Simulation summary

| crystal | space group | case | functional | remark | result |
|---|---|---|---|---|---|
| Cu3Au-type PdCu3 | - | -2% (001) biaxial strain | MEAM (force field) | - | minimum optical phonon frequency ω_min at the Γ point (imaginary modes negative) 118.2 1/cm |
| Y2NiO4 | #139 | - | MACE-MPA-0 (machine-learned potential) | - | minimum optical phonon frequency ω_min at the Γ point (imaginary modes negative) 110.9 1/cm |
| ordered Sn0.25Si0.75C | #38 | -0.8% uniaxial strain parallel to [100] | SevenNet-l3i5 (machine-learned potential) | - | minimum optical phonon frequency ω_min at the Γ point (imaginary modes negative) 150.1 1/cm |
| α-WO3 | #129 | - | PET-MAD-S 1.6 (machine-learned potential) | - | minimum optical phonon frequency ω_min at the Γ point (imaginary modes negative) -117.8 1/cm |
| In3AlSbAs3 | #156 | - | PET-MAD-S 1.6 (machine-learned potential) | - | minimum optical phonon frequency ω_min at the Γ point (imaginary modes negative) 33.83 1/cm |
| Pb2HfTiO6 | P4mm | - | SevenNet-0 (machine-learned potential) | - | minimum optical phonon frequency ω_min at the Γ point (imaginary modes negative) 35.81 1/cm |
| FeSbAs | #31 | +1% (001) biaxial strain, out-of-plane dimension fixed | PET-OMAD-S (machine-learned potential) | - | minimum optical phonon frequency ω_min at the Γ point (imaginary modes negative) 91.24 1/cm |
| LaScAl2O6 | #121 | - | SevenNet-l3i5+D3(BJ) (machine-learned potential) | - | minimum optical phonon frequency ω_min at the Γ point (imaginary modes negative) -192.5 1/cm |
| NaHgAs3O6 | #146 | - | DFT (PBEsol) | - | minimum optical phonon frequency ω_min at the Γ point (imaginary modes negative) 53.93 1/cm; orientationally averaged electronic relative permittivity εr,∞ 4.284; polarization-averaged long-wavelength refractive index 2.070 |
| B20 CoSi | P213 | on the lattice of CoGe | DFT (PBEsol) | - | minimum optical phonon frequency ω_min at the Γ point (imaginary modes negative) 124.5 1/cm |
| Hf2PtNiSn2 | #160 | - | MACE-MPA-0 (machine-learned potential) | - | minimum optical phonon frequency ω_min at the Γ point (imaginary modes negative) 82.30 1/cm |
| hcp Fe | P63/mmc | +1.5% biaxial strain in the (10-10) plane | DFT (PBE) | doubtful | minimum optical phonon frequency ω_min at the Γ point (imaginary modes negative) 222.6 1/cm |
| CdSnZn2O4 | Imm2 | - | MACE-MPA-0+D3(BJ) (machine-learned potential) | - | minimum optical phonon frequency ω_min at the Γ point (imaginary modes negative) -108.2 1/cm |
| Hg2InVAs4 | #82 | - | PET-OMAD-S (machine-learned potential) | - | minimum optical phonon frequency ω_min at the Γ point (imaginary modes negative) 26.48 1/cm |
| PbHgSeTe | R3m | - | PET-OMAD-S (machine-learned potential) | - | minimum optical phonon frequency ω_min at the Γ point (imaginary modes negative) 16.37 1/cm |
| SiS2 | P21/c | - | revPBE+D3(BJ) | - | minimum optical phonon frequency ω_min at the Γ point (imaginary modes negative) 90.35 1/cm |